Calculations on ordered Mg0.25Cd0.75S0.75Se0.25 in P3m1, no. 156 (pressurized to 4 GPa) with r²SCAN (remark: without LO-TO splitting) yield a highest-frequency Γ mode without LO–TO splitting of 347 cm^-1. Calculations on Ir1 O4 Rb4 in C2/m, no. 12 with r2SCANh yield a net spin moment of 0.33 μB/atom. Calculations on Sn2SiSe6 in R-3 with r2SCAN+D3(BJ) yield a density of 5.530 g/cm³, a ⟨dNN⟩ of 2.541 Å, a unit-cell edge length a of 6.437 Å, a c-axis lattice parameter of 18.56 Å and a mean distance between the silicon site and the 6 closest atoms of 2.495 Å. Calculations on Br2 I1 In1 in P6_3/mmc, no. 194 with r²SCAN yield a theoretical lowest direct bandgap of 1.447 eV.